Calculated properties

| Formula | Space group | Case | Functional | net magnetization [Bohr magnetons per atom] | observed |
|---|---|---|---|---|---|
| Co$_{3}$Mg$_{2}$O$_{5}$ | Imm2 | - | r2SCAN+rVV10 | 0.90 | - |
| MnPd$_{2}$Sb | P4/mmm | AFM stacking of FM (100) layers | PW91 | 0.00 | MnPd2Sb (phase not stated): saturation moment per atom = 1.1 μB |
| vanadium dioxide (VO$_{2}$) | Fm$\bar{3}$m | - | TPSS | 0.33 | - |
| BaFe$_{4}$Mn$_{3}$O$_{12}$ | C2/m | - | PBE+U | 0.17 | - |